At the ωB97M-V//ωB97X-D3(BJ) level, gaseous PH2(CF3) (name: (trifluoromethyl)phosphine) shows a P 3p character of the vertically ionized orbital of 69 %, a P 3s character of the vertically ionized orbital of 14 %, a F 2p character of the vertically ionized orbital of 8 %, a H 1s character of the vertically ionized orbital of 4 % and a root-mean-square orbital radius r$_{rms}$ of the electron removed by vertical ionization of 1.5 Å.
According to ωB97M-V//ωB97X-D3(BJ), gaseous PMe2(NHtBu) (name: (tert-butylamino)dimethylphosphine) has a P 3p character of the vertically ionized orbital of 62 %, a P 3s character of the vertically ionized orbital of 14 %, a H 1s character of the vertically ionized orbital of 11 %, a C 2p character of the vertically ionized orbital of 9 % and a root-mean-square orbital radius r$_{rms}$ of the electron removed by vertical ionization of 1.7 Å.
According to ωB97M-V//ωB97X-D3(BJ), gaseous P(SiH3) (name: (silyl)phosphorus) has a P 3p character of the vertically ionized orbital of 90 %, a H 1s character of the vertically ionized orbital of 8 % and a root-mean-square orbital radius r$_{rms}$ of the electron removed by vertical ionization of 1.6 Å.
According to ωB97M-V//ωB97X-D3(BJ), gaseous TiF4(PH3) (name: tetrafluoro(phosphine)titanium) has a P 3p character of the vertically ionized orbital of 60 %, a F 2p character of the vertically ionized orbital of 17 %, a P 3s character of the vertically ionized orbital of 10 %, a H 1s character of the vertically ionized orbital of 7 % and a root-mean-square orbital radius r$_{rms}$ of the electron removed by vertical ionization of 1.7 Å.